Computed values

When monoclinic ZnFeSi2O6 [C2/c, #15] is calculated with r²SCAN+U shifted to the HSE06 gap, the long-wavelength refractive index is 1.72, the ε_inf is 2.97, the n(589 nm) is 1.74, the long-wavelength Δn is 0.048, the Δn(589 nm) is 0.051 and the Abbe coefficient is 53.
We ran r²SCAN+U+rVV10 shifted to the HSE06 gap on cubic Cs2ZnMnCl6 [Fm-3m, #225] and found that its long-wavelength refractive index is 1.83, its ε_inf is 3.35, its n(589 nm) is 1.87, its Abbe coefficient is 34, its photon energy at which the direct absorption coefficient reaches 1 μm⁻¹ is 4.45 eV and its calculated absorption onset energy minus bandgap is 1.04 eV.
We ran r²SCAN+rVV10 shifted to the HSE06 gap on hexagonal Eu(SH)I [P63mc, #186] and found that its long-wavelength refractive index is 1.95, its ε_inf is 3.78, its n(589 nm) is 2.02, its long-wavelength Δn is 0.038, its Δn(589 nm) is 0.061 and its Abbe coefficient is 13.
We ran r²SCAN+rVV10 shifted to the HSE06 gap on monoclinic C16H18O8Zn [C2, #5] and found that its long-wavelength refractive index is 1.72, its ε_inf is 2.97, its n(589 nm) is 1.76, its long-wavelength Δn is 0.154, its Δn(589 nm) is 0.168 and its Abbe coefficient is 29.
We ran r²SCAN shifted to the HSE06 gap on monoclinic Li4RuTcO6 [C2, #5] and found that its long-wavelength refractive index is 2.44, its ε_inf is 5.97, its n(589 nm) is 2.80, its long-wavelength Δn is 0.627, its Δn(589 nm) is 0.930 and its photon energy at which the direct absorption coefficient reaches 1 μm⁻¹ is 2.15 eV.
We ran r²SCAN+rVV10 shifted to the HSE06 gap on monoclinic Sr5SnSe6 [C2/m, #12] and found that its long-wavelength refractive index is 2.40, its ε_inf is 5.76, its n(589 nm) is 2.57, its long-wavelength Δn is 0.003, its Δn(589 nm) is 0.006 and its Abbe coefficient is 10.
We ran r²SCAN+U shifted to the HSE06 gap on KCoB4O6F3 [P21/c] and found that its long-wavelength refractive index is 1.57, its ε_inf is 2.46, its n(589 nm) is 1.58, its long-wavelength Δn is 0.027, its Δn(589 nm) is 0.027 and its Abbe coefficient is 87.
We ran r²SCAN shifted to the HSE06 gap on orthorhombic CaLuCuSe3 [Cmcm, #63] and found that its long-wavelength refractive index is 2.62, its ε_inf is 6.88, its n(589 nm) is 2.83, its long-wavelength Δn is 0.052, its Δn(589 nm) is 0.068 and its photon energy at which the direct absorption coefficient reaches 1 μm⁻¹ is 2.66 eV.
When orthorhombic Rb2Ni3Se4 [Fddd, #70] is calculated with r²SCAN shifted to the HSE06 gap, the long-wavelength refractive index is 2.52, the ε_inf is 6.36, the n(589 nm) is 2.93, the long-wavelength Δn is 0.131, the Δn(589 nm) is 0.005 and the photon energy at which the direct absorption coefficient reaches 1 μm⁻¹ is 2.27 eV.
When triclinic SrAlSi5O2N7 [P1, #1] is calculated with r²SCAN shifted to the HSE06 gap, the long-wavelength refractive index is 1.87, the ε_inf is 3.49, the n(589 nm) is 1.90, the long-wavelength Δn is 0.031, the Δn(589 nm) is 0.032 and the Abbe coefficient is 45.
We ran r²SCAN+rVV10 shifted to the HSE06 gap on KPuSe4 [P4/nbm] and found that its long-wavelength refractive index is 2.64, its ε_inf is 6.96, its n(589 nm) is 2.73, its long-wavelength Δn is 0.622, its Δn(589 nm) is 0.589 and its photon energy at which the direct absorption coefficient reaches 1 μm⁻¹ is 1.80 eV.
When orthorhombic Cs2LiCoO4 [Fddd, #70] is calculated with r²SCAN+U shifted to the HSE06 gap, the long-wavelength refractive index is 1.91, the ε_inf is 3.64, the n(589 nm) is 2.07, the long-wavelength Δn is 0.230, the Δn(589 nm) is 0.363 and the photon energy at which the direct absorption coefficient reaches 1 μm⁻¹ is 2.42 eV.
We ran r²SCAN+rVV10 shifted to the HSE06 gap on monoclinic Lu2NCl3 [C2/m, #12] and found that its long-wavelength refractive index is 2.02, its ε_inf is 4.07, its n(589 nm) is 2.06, its long-wavelength Δn is 0.057, its Δn(589 nm) is 0.064 and its Abbe coefficient is 30.
We ran r²SCAN shifted to the HSE06 gap on Ba3LaInO6 [R-3c] and found that its long-wavelength refractive index is 1.98, its ε_inf is 3.92, its n(589 nm) is 2.02, its long-wavelength Δn is 0.046, its Δn(589 nm) is 0.049 and its Abbe coefficient is 33.
When monoclinic InNbOCl4 [C2, #5] is calculated with r²SCAN+rVV10 shifted to the HSE06 gap, the long-wavelength refractive index is 2.29, the ε_inf is 5.26, the n(589 nm) is 2.89, the long-wavelength Δn is 0.337, the Δn(589 nm) is 1.283 and the photon energy at which the direct absorption coefficient reaches 1 μm⁻¹ is 2.14 eV.
We ran r²SCAN+rVV10 shifted to the HSE06 gap on triclinic C16H12F3NO3 [P-1, #2] and found that its long-wavelength refractive index is 1.89, its ε_inf is 3.57, its n(589 nm) is 2.08, its long-wavelength Δn is 0.746, its Δn(589 nm) is 1.110 and its photon energy at which the direct absorption coefficient reaches 1 μm⁻¹ is 3.02 eV.
We ran r²SCAN+rVV10 shifted to the HSE06 gap on monoclinic RaHoAgS3 [C2/m, #12] and found that its long-wavelength refractive index is 2.42, its ε_inf is 5.83, its n(589 nm) is 2.58, its long-wavelength Δn is 0.024, its Δn(589 nm) is 0.081 and its photon energy at which the direct absorption coefficient reaches 1 μm⁻¹ is 2.67 eV.
When rhombohedral Cs2KZrF6 [R-3, #148] is calculated with r²SCAN shifted to the HSE06 gap, the long-wavelength refractive index is 1.57, the ε_inf is 2.48, the n(589 nm) is 1.62, the long-wavelength Δn is 0.127, the Δn(589 nm) is 0.246 and the photon energy at which the direct absorption coefficient reaches 1 μm⁻¹ is 2.05 eV.
When trigonal Rb3NaPu2O9 [P-3m1, #164] is calculated with r²SCAN shifted to the HSE06 gap, the long-wavelength refractive index is 2.18, the ε_inf is 4.74, the n(589 nm) is 2.35, the long-wavelength Δn is 0.007, the Δn(589 nm) is 0.014 and the Abbe coefficient is 7.3.
When monoclinic C8H11N3O4 [P21, #4] is calculated with r²SCAN+rVV10 shifted to the HSE06 gap, the long-wavelength refractive index is 1.76, the ε_inf is 3.08, the n(589 nm) is 1.81, the long-wavelength Δn is 0.155, the Δn(589 nm) is 0.174 and the Abbe coefficient is 18.
We ran r²SCAN shifted to the HSE06 gap on monoclinic K3SbBr2F6 [C2/m, #12] and found that its long-wavelength refractive index is 1.47, its ε_inf is 2.16, its n(589 nm) is 1.49, its long-wavelength Δn is 0.016, its Δn(589 nm) is 0.017 and its Abbe coefficient is 40.
We ran r²SCAN+rVV10 shifted to the HSE06 gap on MgHg3Se4 [P-43m] and found that its long-wavelength refractive index is 2.90, its ε_inf is 8.44, its n(589 nm) is 2.96, its photon energy at which the direct absorption coefficient reaches 1 μm⁻¹ is 0.78 eV, its calculated absorption onset energy minus bandgap is 0.02 eV and its photon energy at which the direct absorption coefficient reaches 10 μm⁻¹ is 2.17 eV.
We ran r²SCAN+rVV10 shifted to the HSE06 gap on monoclinic Rb3ErSc2Se6 [C2/m, #12] and found that its long-wavelength refractive index is 2.35, its ε_inf is 5.51, its n(589 nm) is 2.53, its long-wavelength Δn is 0.135, its Δn(589 nm) is 0.203 and its photon energy at which the direct absorption coefficient reaches 1 μm⁻¹ is 3.18 eV.
When monoclinic TlSc(CO3)2 [C2/c, #15] is calculated with r²SCAN shifted to the HSE06 gap, the long-wavelength refractive index is 1.82, the ε_inf is 3.32, the n(589 nm) is 1.85, the long-wavelength Δn is 0.148, the Δn(589 nm) is 0.156 and the Abbe coefficient is 36.
When NH4Eu(SO4)2 [P21/c] is calculated with r²SCAN+rVV10 shifted to the HSE06 gap, the long-wavelength refractive index is 1.71, the ε_inf is 2.91, the n(589 nm) is 1.77, the long-wavelength Δn is 0.118, the Δn(589 nm) is 0.173 and the Abbe coefficient is 7.9. Experiment gives NH4Eu(SO4)2 (phase not stated) a refractive index of 1.629 (at 589 nm, greatest principal value).
We ran r²SCAN+rVV10 shifted to the HSE06 gap on monoclinic Bi2Te2S [P21/m, #11] and found that its long-wavelength refractive index is 4.74, its ε_inf is 22.4, its n(589 nm) is 4.00, its long-wavelength Δn is 1.664, its Δn(589 nm) is 2.065 and its photon energy at which the direct absorption coefficient reaches 1 μm⁻¹ is 0.96 eV.
We ran r²SCAN shifted to the HSE06 gap on rhombohedral LuAl(BO3)2 [R-3, #148] and found that its long-wavelength refractive index is 1.75, its ε_inf is 3.06, its n(589 nm) is 1.76, its long-wavelength Δn is 0.055, its Δn(589 nm) is 0.057 and its Abbe coefficient is 76.
We ran r²SCAN+rVV10 shifted to the HSE06 gap on rhombohedral GeSb2Se4 [R3m, #160] and found that its long-wavelength refractive index is 5.64, its ε_inf is 31.8, its n(589 nm) is 5.35, its long-wavelength Δn is 0.428, its Δn(589 nm) is 0.670 and its photon energy at which the direct absorption coefficient reaches 1 μm⁻¹ is 0.33 eV.
When tetragonal Sr2CoGe2O7 [P-421m, #113] is calculated with r²SCAN+U shifted to the HSE06 gap, the long-wavelength refractive index is 1.74, the ε_inf is 3.04, the n(589 nm) is 1.77, the long-wavelength Δn is 0.033, the Δn(589 nm) is 0.032 and the Abbe coefficient is 41.
When rhombohedral LaAcAs2 [R-3m, #166] is calculated with r²SCAN+rVV10 shifted to the HSE06 gap, the long-wavelength refractive index is 3.91, the ε_inf is 15.3, the n(589 nm) is 3.22, the long-wavelength Δn is 0.029, the Δn(589 nm) is 0.011 and the photon energy at which the direct absorption coefficient reaches 1 μm⁻¹ is 0.58 eV.
We ran r²SCAN+rVV10 shifted to the HSE06 gap on YInSe3 [R3m] and found that its long-wavelength refractive index is 2.60, its ε_inf is 6.77, its n(589 nm) is 2.85, its long-wavelength Δn is 0.110, its Δn(589 nm) is 0.197 and its photon energy at which the direct absorption coefficient reaches 1 μm⁻¹ is 1.67 eV.
When Ba5Re3O15(NO3) [P63cm] is calculated with r²SCAN shifted to the HSE06 gap, the long-wavelength refractive index is 1.98, the ε_inf is 3.90, the n(589 nm) is 2.03, the long-wavelength Δn is 0.098, the Δn(589 nm) is 0.112 and the Abbe coefficient is 26.